Simulation summary

crystal	system	functional	remark	result
t-HfO2 (110) slab in vacuum (P42/nmc, 6 cation layers)	orientation given for a 3.6 × 3.6 × 5.2 Å bulk cell, each surface carrying 1 adsorbed H2O per 26 Å²	one-shot HSE06 on r2SCAN+rVV10 orbitals and geometries	not checked against measurements; it may have no barrier to the lower form; sensitive to the arrangement of H; only metastable; the k-mesh can miss a band edge	depth of the valence band maximum below the higher of the two surface vacuum levels 7.64 eV; ionization potential (IP) at the face with the lower vacuum level 7.61 eV; electron affinity (E_vac − EC), higher-E_vac face 1.79 eV; EEA on the low-vacuum-level side of the slab 1.76 eV; calculated bandgap energy (counting any surface states) 5.85 eV
nonpolar o-phase (Pbcn) Hf0.5Zr0.5O2 (001) film with 6 layers of metal ions and vacuum on both sides	1 H2O adsorbed on each side of the slab per 28 Å² cell, Hf and Zr on alternating planes, indexed to a 5.0 × 5.7 × 5.2 Å bulk cell	HSE06 on r2SCAN+rVV10 geometries	not checked against measurements; sensitive to the arrangement of H; the k-mesh can miss a band edge	ionisation energy (mean of both faces) 7.24 eV; EA (average of both surfaces) 1.45 eV; calculated bandgap energy (counting any surface states) 5.79 eV
free-standing (011) slab of monoclinic (P21/c) ZrO2 with 8 cation layers	surface excess of 3 O per 38 Å² on each side, as peroxo species	r2SCAN+rVV10	not checked against measurements; the k-mesh can miss a band edge	ionisation energy (mean of both faces) 7.08 eV; EA (average of both surfaces) 3.41 eV; calculated bandgap energy (counting any surface states) 3.68 eV